{"formula": "triclinic C9H5N", "sg": "P-1", "xc": "rVV10", "remark": "doubtful", "hole mass (harmonic mean over directions) [m_e]": 2.944}
{"formula": "CdAs2", "sg": "I4122", "case": "-1.6% biaxial strain in the (100) plane", "xc": "DFT-PBEsol", "remark": "doubtful: the gap is so narrow that the bands may be inverted", "hole mass (harmonic mean over directions) [m_e]": 0.177, "experiment": "unstrained CdAs2 (tetragonal, I4122): hole mass 0.346 m_e (single crystal, transverse, cyclotron resonance)"}
{"formula": "C10H6Cl2N2S2", "sg": "P-1", "xc": "PBEsol+D3(BJ)", "remark": "doubtful", "hole mass (harmonic mean over directions) [m_e]": 4.767}
{"formula": "triclinic O11 Sc2 Si4", "sg": "P-1", "case": "+1.6% uniaxial deformation along [100]", "xc": "DFT (LDA)", "remark": "doubtful", "hole mass (harmonic mean over directions) [m_e]": 6.055}
{"formula": "Al2GeSe", "sg": "I-42d", "case": "-2.4% biaxial strain in the (001) plane", "xc": "DFT-PBEsol", "hole mass (harmonic mean over directions) [m_e]": 0.440, "energy relative to the unstrained cell [meV/atom]": 8.276, "mean in-plane stress, positive in tension [GPa]": -2.333}
{"formula": "rhombohedral F6 Ga1 Tl1", "sg": "R-3", "case": "+3% isotropic strain within the (0001) plane", "xc": "hybrid DFT (HSE06)", "remark": "doubtful", "hole mass (harmonic mean over directions) [m_e]": 1.935}
{"formula": "monoclinic O3 S1", "sg": "P2_1/c", "case": "+1% uniaxial deformation along [001]", "xc": "r²SCAN+D3(BJ)", "hole mass (harmonic mean over directions) [m_e]": 3.639, "energy relative to the unstrained cell [meV/atom]": -0.145, "uniaxial stress, positive in tension [GPa]": 0.227}
{"formula": "rhombohedral Al3 In4 N7", "sg": "R3m", "xc": "DFT (r2SCAN)", "hole mass (harmonic mean over directions) [m_e]": 0.688}
{"formula": "monoclinic C2 N2 O6 S2", "sg": "C2/c", "case": "at 3 gigapascals", "xc": "r²SCAN+rVV10", "remark": "doubtful", "hole mass (harmonic mean over directions) [m_e]": 5.908}
{"formula": "PbSnS2", "sg": "Amm2", "case": "-1% biaxial strain in the (001) plane", "xc": "rSCAN", "remark": "doubtful", "hole mass (harmonic mean over directions) [m_e]": 0.211}
{"formula": "trigonal Mo3 S7 Te1 W1", "sg": "P3m1", "xc": "r²SCAN+D3(BJ)", "hole mass (harmonic mean over directions) [m_e]": 1.193}
{"formula": "trigonal O6 Sr1 Te1 Zr1", "sg": "P312", "xc": "HLE17", "remark": "doubtful", "hole mass (harmonic mean over directions) [m_e]": 5.846}
{"formula": "monoclinic C2H3N", "sg": "P2_1/c", "xc": "r²SCAN+D3(BJ)-ATM", "remark": "doubtful", "hole mass (harmonic mean over directions) [m_e]": 5.835}
{"formula": "triclinic C7H3ClN2O2", "sg": "P-1", "case": "at 3 gigapascals", "xc": "DFT (LDA)", "remark": "doubtful", "hole mass (harmonic mean over directions) [m_e]": 2.687}
{"formula": "rhombohedral Lu4 O9 Sr3", "sg": "R3", "xc": "DFT (r2SCAN)", "hole mass (harmonic mean over directions) [m_e]": 1.292}
{"formula": "tetragonal O2 Sr1", "sg": "I4/mmm", "xc": "DFT-PBEsol", "remark": "doubtful", "hole mass (harmonic mean over directions) [m_e]": 2.348}
{"formula": "LiNbO3-type LiTaO3", "case": "-1% uniaxial deformation along [1-100]", "xc": "TASK", "hole mass (harmonic mean over directions) [m_e]": 2.354}
{"formula": "orthorhombic Al3 Ga2 N5", "sg": "Imm2", "case": "+6.75% shear, axes [001] and [100]", "xc": "DFT (r2SCAN)", "hole mass (harmonic mean over directions) [m_e]": 0.628, "energy relative to the unstrained cell [meV/atom]": 27.70, "shear stress [GPa]": 12.13}
{"formula": "Hf4ZrSe10", "case": "sheet, +3% biaxial strain in its plane", "xc": "optPBE-vdW", "hole mass (harmonic mean over directions) [m_e]": 0.199}
{"formula": "rhombohedral Br3 In1 K1", "sg": "R3", "xc": "TASK", "hole mass (harmonic mean over directions) [m_e]": 1.228}
{"formula": "hexagonal Li1 O1 Tl1", "sg": "P6_3mc", "xc": "DFT (LDA)", "hole mass (harmonic mean over directions) [m_e]": 0.979}
{"formula": "monoclinic C9H9ClO3", "sg": "P2_1", "case": "at 1 gigapascals", "xc": "MS0", "hole mass (harmonic mean over directions) [m_e]": 2.271}
{"formula": "RbCrSe2O8", "sg": "P-3", "xc": "hybrid DFT (HSE06)", "remark": "doubtful", "hole mass (harmonic mean over directions) [m_e]": 6.071}
{"formula": "monoclinic As1 Cu1 Li1 Rb1", "sg": "P2_1/m", "case": "+3% isotropic strain within the (001) plane", "xc": "GLLB-SC", "hole mass (harmonic mean over directions) [m_e]": 1.191}